Computed values

Calculations on MgAl3 in Cmmm with PBEsol yield a lowest zone-center optical phonon frequency (negative if imaginary) of 114.2 cm-1. With PET-OMat-S (machine-learned potential), we obtain for a 2D slab of cobalt(II) bromide (CoBr2) a lowest zone-center optical phonon frequency (negative if imaginary) of 87.12 cm-1. With r²SCAN, we obtain for Ti2VPt in Fm-3m a lowest zone-center optical phonon frequency (negative if imaginary) of 183.2 cm-1. Calculations on In5PAs4 in Cm with GFN1-xTB (tight binding) yield a lowest zone-center optical phonon frequency (negative if imaginary) of 21.93 cm-1. Calculations on Al2PAs in R3m with PBEsol yield a lowest zone-center optical phonon frequency (negative if imaginary) of 85.14 cm-1 and an ε_∞ (isotropic average) of 8.903. Calculations on Zr3Si3N8 in R-3m (in the Zr3Ge3N8 lattice) with PBEsol yield a lowest zone-center optical phonon frequency (negative if imaginary) of 94.26 cm-1, an ε_∞ (isotropic average) of 8.966 and a static refractive index n(0) averaged over directions of 2.994. Calculations on Cd2SSe in P3m1 with r²SCAN yield a lowest zone-center optical phonon frequency (negative if imaginary) of 28.65 cm-1. With SevenNet-l3i5 (machine-learned potential), we obtain for GeCSe4 in C2 a lowest zone-center optical phonon frequency (negative if imaginary) of -92.99 cm-1. Calculations on GeSnO3 in Amm2 with PBE yield a lowest zone-center optical phonon frequency (negative if imaginary) of -219.2 cm-1. With PW91, we obtain for α-titanium in P63/mmc (under biaxial strain of +2.4% in the (0001) plane) a lowest zone-center optical phonon frequency (negative if imaginary) of 135.7 cm-1. With PBE, we obtain for wurtzite ZnO in P63mc a lowest zone-center optical phonon frequency (negative if imaginary) of 92.36 cm-1. Calculations on B2NP in R3m (under biaxial strain of +1% in the (0001) plane) with PET-MAD-S 1.6 (machine-learned potential) yield a lowest zone-center optical phonon frequency (negative if imaginary) of 308.3 cm-1. With PBEsol, we obtain for GdYN2 in P-6m2 (at 10 GPa) a lowest zone-center optical phonon frequency (negative if imaginary) of -83.87 cm-1. With PBE+D3, we obtain for trigonal tellurium in P3121 a lowest zone-center optical phonon frequency (negative if imaginary) of 80.83 cm-1. Calculations on SnGe3O8 in P2 (uniaxial [001] strain of -2%) with PBEsol yield a lowest zone-center optical phonon frequency (negative if imaginary) of 161.3 cm-1, an ε_∞ (isotropic average) of 4.591 and a static refractive index n(0) averaged over directions of 2.143. Calculations on Ge3Si in P3m1 (under biaxial strain of -1.5% in the (0001) plane) with PBEsol yield a lowest zone-center optical phonon frequency (negative if imaginary) of 49.19 cm-1. Calculations on MnFe in P4/mmm (-4.5% biaxial strain in the (100) plane) with LDA (remark: doubtful) yield a lowest zone-center optical phonon frequency (negative if imaginary) of 188.6 cm-1. Calculations on Ge5Si in Imm2 (under biaxial strain of -0.75% in the (001) plane) with r²SCAN yield a lowest zone-center optical phonon frequency (negative if imaginary) of 84.92 cm-1. Calculations on ZrSi3CGe3 in Pmm2 with PET-OMAD-S (machine-learned potential) yield a lowest zone-center optical phonon frequency (negative if imaginary) of 50.83 cm-1. Calculations on NbAs in I41md (on the lattice of NbP) with PET-OMAD-S (machine-learned potential) yield a lowest zone-center optical phonon frequency (negative if imaginary) of 159.1 cm-1. With PBE, we obtain for titanium disilicide (TiSi2) in Fm-3m a lowest zone-center optical phonon frequency (negative if imaginary) of 187.7 cm-1. Calculations on Al8As7Sb in Pm ((001) biaxial strain, ε_∥ = +2%, ε_⊥ = 0) with PBEsol yield a lowest zone-center optical phonon frequency (negative if imaginary) of 56.32 cm-1. With PBE, we obtain for TiSi in Cmmm (+2.25% biaxial strain in the (001) plane) a lowest zone-center optical phonon frequency (negative if imaginary) of 121.8 cm-1. Calculations on Au2S3I in R-3m with SevenNet-l3i5 (machine-learned potential) yield a lowest zone-center optical phonon frequency (negative if imaginary) of 30.61 cm-1.